Computed values

PBEsol+DMFT run on Ba2CoPtN in P4/mmm, on the lattice of Ca2CoPtN finished: highest long-lived on-site d-electron moment in the paramagnetic (PM) phase = 1.262 μ_B, largest instantaneous d-shell magnetic moment = 1.759 μ_B, quasiparticle mass enhancement = 4.123
r2SCAN+D3(BJ) run on SiHBr3 in P63, at 2 GPa finished: mean atomic volume = 25.1 Å^3/atom